First-principles data

orthorhombic AgBiOCl2 (space group Cmcm), 2D slab, layer number N = 1 / DFT-LDA / cleaving energy 1.20 J/m²
orthorhombic ZnTiO2Cl2 (space group Pmm2), 2D slab, N = 2 layers / MACE-MPA-0+D3(BJ) (machine-learned potential) / cleaving energy 0.19 J/m²
monoclinic hafnium platinum sulfide (HfPtS4) (space group P2/m), 2D slab, N = 2 layers / PBE+D3(BJ) (remark: doubtful: the cells may differ in a second way, such as a distortion that only some of them made, so their differences needn't come from the stated change) / cleaving energy 0.34 J/m²
monoclinic SnSSe (space group Pm), 2D slab, N = 2 layers / PBE+D3(BJ) / cleaving energy 0.35 J/m²
hexagonal InGaSSe (space group P63mc), 2D slab, layer number N = 1 / rev-vdW-DF2 / cleaving energy 0.26 J/m²
rhombohedral antimony telluride (space group R-3m), 2D slab, N = 3 layers / PBE+D3(BJ) / cleaving energy 0.47 J/m²
monoclinic tantalum tin selenide (TaSnSe4) (space group P2/m), 2D slab, N = 2 layers / PBE+D3(BJ) / cleaving energy 0.45 J/m²
monoclinic SnGeS3 (space group P21/c), 2D slab, N = 2 layers / rev-vdW-DF2 / cleaving energy 0.37 J/m²